Calculated properties

According to OFR2, a neutral Pd monovacancy (site 4 of 5) in Sn3Pd12Nb (P4/mmm) (32-atom supercell) has a density of states within about 0.4 eV of the Fermi level of 0.408 states/eV per atom.
According to GAM, a neutral Zn-on-Co antisite in Co2ZnSn4 (R-3m) (28-atom cell) has a density of states within about 0.4 eV of the Fermi level of 0.486 states/eV per atom.
According to HSE12, a neutral Ni monovacancy (12-fold site) in Ni6BSi2 (P31m) (27-atom supercell) has a density of states within about 0.4 eV of the Fermi level of 0.255 states/eV per atom.
At the DFT-PBEsol level, neutral interstitial Sb in Pd3MgCa2Sb4 (P-4m2) (30-atom supercell) shows a density of states within about 0.4 eV of the Fermi level of 0.349 states/eV per atom.
According to WC, Ga substituting for Ti in alpha-Ti (P63/mmc) (5.56% Ga) has a density of states within about 0.4 eV of the Fermi level of 1.267 states/eV per atom.
At the TM level, a neutral Pt vacancy (next to 12 Pt) in Pt7Ag (Fm-3m) (32-atom cell) shows a density of states within about 0.4 eV of the Fermi level of 1.133 states/eV per atom.
At the DFT (LDA) level, a neutral In monovacancy (next to 1 Ge and 5 S) in In4GeS3 (I4/mmm) (32-atom supercell) shows a density of states within about 0.4 eV of the Fermi level of 0.234 states/eV per atom.
At the r2SCAN+SOC level, Hf incorporated on the Nb sublattice (3-fold site) in GaNb4C3 (P63/mmc) (doped with 12.5% hafnium) shows a density of states within about 0.4 eV of the Fermi level of 0.255 states/eV per atom.
According to hybrid DFT (HSE06), Al incorporated on the Ga sublattice in GaIr2Ti (P4/mmm) (1 out of 8) has a density of states within about 0.4 eV of the Fermi level of 0.278 states/eV per atom.
At the r2SCAN+rVV10 level, a neutral Cu interstitial in SnGe (P-4m2) (32-atom cell) shows a density of states within about 0.4 eV of the Fermi level of 0.133 states/eV per atom.
According to vdW-DF-cx, a neutral Ga monovacancy (4-fold site) in Ga3InAu4Sr2 (P-4m2) (30-atom supercell) has a density of states within about 0.4 eV of the Fermi level of 0.458 states/eV per atom.
According to DFT-PBEsol, Mn incorporated on the Ti sublattice in Ta2TiZrSi8 (Pmm2) (1 out of 4) has a density of states within about 0.4 eV of the Fermi level of 0.409 states/eV per atom, a spin polarisation near the Fermi level of -3.91 %, a net spin moment of the cell of 2.113 μB and a largest spin moment on one atom of 1.800 μB.
At the r2SCAN+SOC level, Ag5Pt6 (C2/m) shows a density of states within about 0.4 eV of the Fermi level of 0.605 states/eV per atom.
According to DFT (r2SCAN), TiMo3Se2Te6 (P3m1) has a density of states within about 0.4 eV of the Fermi level of 0.231 states/eV per atom.
At the DFT (r2SCAN) level, Ir substituting for Sr in infinite-layer SrCuO2 (P4/mmm) (1 in 8) shows a density of states within about 0.4 eV of the Fermi level of 0.158 states/eV per atom.
At the DFT (LDA) level, HfZrCr4 (F-43m) shows a density of states within about 0.4 eV of the Fermi level of 0.814 states/eV per atom.
According to OFR2, neutral interstitial Ru in Rh3RuCa2Si4 (P-4m2) (30-atom supercell) has a density of states within about 0.4 eV of the Fermi level of 0.387 states/eV per atom.
At the hybrid DFT (HSE06) level, Ga incorporated on the Pt sublattice in Al2Cu2PtRhTi2 (P-4m2) (1 out of 4) shows a density of states within about 0.4 eV of the Fermi level of 0.317 states/eV per atom.
According to DFT-PBEsol, Al5W2 (P4/mbm) has a density of states within about 0.4 eV of the Fermi level of 0.443 states/eV per atom, a shear modulus (Hill average) of 84.06 GPa, a Young's modulus (Hill average) of 212.8 GPa, an elastic constant C11 of 261.4 GPa, an elastic constant C12 of 102.2 GPa and an elastic constant C13 of 58.94 GPa.
According to DFT (r2SCAN), a neutral Pd antisite on the P site in Pd3MgP (P-1) (30-atom supercell) has a density of states within about 0.4 eV of the Fermi level of 0.387 states/eV per atom.
According to DFT (r2SCAN), Mo incorporated on the Zr sublattice (site 4 of 4) in TiZrN2 (P4mm) (doped with 12.5% molybdenum) has a density of states within about 0.4 eV of the Fermi level of 0.422 states/eV per atom.
At the DFT-PBEsol level, a neutral Zn monovacancy (next to 4 Ag, 2 La and 6 Zn) in Zn7Ag5La (C2) (26-atom supercell) shows a density of states within about 0.4 eV of the Fermi level of 0.395 states/eV per atom.
According to hybrid DFT (HSE06), Ge incorporated on the In sublattice (site 1 of 2) in InPd3As (P1) (1 out of 6) has a density of states within about 0.4 eV of the Fermi level of 0.295 states/eV per atom.
According to TASK, neutral interstitial O in IrBa8O2 (P-1) (33-atom supercell) (remark: doubtful: the average over energy may be far from the value at the Fermi level itself, and can even change the other way) has a density of states within about 0.4 eV of the Fermi level of 0.664 states/eV per atom.
At the DFT-PBEsol level, a neutral Cl monovacancy (1-fold site) in NbK2Cl6 (P4/mnc) (36-atom supercell) shows a density of states within about 0.4 eV of the Fermi level of 0.790 states/eV per atom.
According to DFT (r2SCAN), a neutral Mg-on-Si antisite (9-fold site) in MgScPt4Si2 (Amm2) (24-atom cell) has a density of states within about 0.4 eV of the Fermi level of 0.312 states/eV per atom.
According to hybrid DFT (HSE06), ZnCaF5 (C2/c) has a density of states within about 0.4 eV of the Fermi level of 0.357 states/eV per atom.
According to DFT-PBEsol, a neutral Te vacancy (site 2 of 4) in ZnIn5Te8 (C2) (28-atom cell) has a density of states within about 0.4 eV of the Fermi level of 0.097 states/eV per atom.
At the SG4 level, Cd incorporated on the Sb sublattice (5-fold site) in BiRh4Sr2Sb3 (C222) (1 out of 9) shows a density of states within about 0.4 eV of the Fermi level of 0.636 states/eV per atom.
According to hybrid DFT (HSE06), MoTiS2Se2 (Pm) has a density of states within about 0.4 eV of the Fermi level of 0.108 states/eV per atom.
At the TM level, a neutral S monovacancy (site 1 of 4) in MoTaTi2S8 (Imm2) (24-atom supercell) shows a density of states within about 0.4 eV of the Fermi level of 0.452 states/eV per atom.
According to r2SCAN+SOC, a neutral Ti monovacancy (site 2 of 2) in Ti4HfC5 (C2/m) (30-atom supercell) has a density of states within about 0.4 eV of the Fermi level of 0.259 states/eV per atom.